DFT results

[DFT-LDA] CrVP2 (010) in Imm2, orthorhombic, 7.9 Å thick film (remark: doubtful): density of states within about 0.2 eV of the Fermi level = 0.945 states/eV per atom
[DFT (r2SCAN)] TiCd in P4/nmm: density of states within about 0.2 eV of the Fermi level = 0.541 states/eV per atom, mean Fermi velocity = 3.841 10⁵ m/s
[RPBE] TiCoCuAl (110) in P4mm, tetragonal, 9.9 Å thick film: density of states within about 0.2 eV of the Fermi level = 0.804 states/eV per atom
[DFT (PBE)] Pt2SiGe (010) in Pmc2_1, orthorhombic, 12.2 Å thick film: density of states within about 0.2 eV of the Fermi level = 0.479 states/eV per atom
[DFT (PBEsol)] Rh, slab cut parallel to the (110) plane, t ≈ 8 Å, outermost Rh atoms replaced with Cu: density of states within about 0.2 eV of the Fermi level = 1.415 states/eV per atom
[DFT-LDA] B1 HfC (001), 18.4 Å thick film: density of states within about 0.2 eV of the Fermi level = 0.127 states/eV per atom
[PBE+D3(BJ)] Pb3GeSn2 in Imm2, orthorhombic: density of states within about 0.2 eV of the Fermi level = 0.187 states/eV per atom
[DFT (PBE)] Co2Cu (10-10) in P-3m1, trigonal, 10.7 Å thick film: density of states within about 0.2 eV of the Fermi level = 0.853 states/eV per atom, spin polarisation near the Fermi level = -62.21 %, largest spin moment on one atom = 1.864 μB
[DFT (PBEsol)] LuYNi2In (010) in Amm2, orthorhombic, 5.7 Å thick film: density of states within about 0.2 eV of the Fermi level = 0.798 states/eV per atom
[DFT-LDA] α-TiO in C2/m, (010) surface, 6.1 Å film: density of states within about 0.2 eV of the Fermi level = 0.416 states/eV per atom
[DFT (r2SCAN)] LiRh2As (110) in Fm-3m, cubic, 10.3 Å thick film: density of states within about 0.2 eV of the Fermi level = 0.420 states/eV per atom
[DFT (PBEsol)] TiSe in P6_3/mmc, hexagonal: density of states within about 0.2 eV of the Fermi level = 0.568 states/eV per atom